Task: estimate the r²SCAN+rVV10 result for free-standing pristine monolayer 1H-WSe2.
Answer: in-plane lattice constant 3.304 Å